Simulation summary

ZnGeAs2 in P-4m2, No. 115 by LDA → structural energy difference relative to the I-42d form 21.79 meV per atom